formula; symmetry; functional; remark; energy of mixing ΔE_mix (reference states: BaN6 and MgN6, both in space group Fddd) [meV/atom]
orthorhombic BaMgN12; #22; PBEsol; doubtful: the cell and its end members may not have kept one structure; 36.88